{"compound": "ordered Cs₀.₂Rb₀.₂Li₀.₆I", "space_group": "Cm", "method": "DFT (LDA)", "remark": "doubtful: it includes the strain energy of another functional's geometry", "mixing enthalpy with respect to C2/m Cs₂Li₃I₅ and C2/m Rb₂Li₃I₅ [meV atom⁻¹]": 1.064}